Computed values

[r2SCAN] Ho/AlGaN2 (10-10): interfacial energy = -3.33 J/m²
[r2SCAN] arsenic substituted for germanium or silicon at the interface of Si0.5Ge0.5 grown on Si(110), incorporated dose: 1.19x10^14 at/cm2 (remark: the alloy is an ordered stand-in): relative energy (Si site in bulk-like Si0.5Ge0.5 vs. main interface site) = 0.07 eV
[r2SCAN+rVV10] Cu(001) on SiC(11−20) (4H structure): vertical distance across the interface = 1.75 Å
[r2SCAN with HSE06 band edges] PdBi2/AlGaN2 (0001) (remark: this method failed its lab check): n-type barrier height = 1.30 eV, p-type barrier height = 2.88 eV
[r2SCAN with HSE06 band edges] ScIn3/SiGe (110) (remark: this method failed its lab check): n-type barrier height = 0.54 eV, p-type barrier height = 0.49 eV
[r2SCAN+rVV10] Nb (110) coating on Pt2Si (101) (ThH2 type): vertical distance across the interface = 2.16 Å
[r2SCAN+rVV10 with HSE06 band edges] Fm-3m Co2FeAl(100) on Pnma SrSnO3(010) (remark: this method failed a lab check: a barrier's change between two metals on one substrate): n-type barrier height = 0.55 eV, p-type barrier height = 3.03 eV
[r2SCAN+rVV10 with HSE06 band edges] P6/mmm HfB2(11-20) on I41/a CaZnF4(001) (remark: this method failed a lab check: a barrier's change between two metals on one substrate): n-type barrier height = 1.55 eV, p-type barrier height = 6.27 eV